## orthorhombic HfZr2 (Cmcm, no. 63)
DFT-r2SCAN results
partial DOS of Hf 5d states at E_F per eV and Hf atom: 0.63
partial DOS of Zr 4d states at E_F per eV and Zr atom: 0.67

## Ta3Cu (Cmmm)
DFT-r2SCAN results
partial DOS of Ta 5d states at E_F per eV and Ta atom: 0.87
partial DOS of Cu 3d states at E_F per eV and Cu atom: 0.13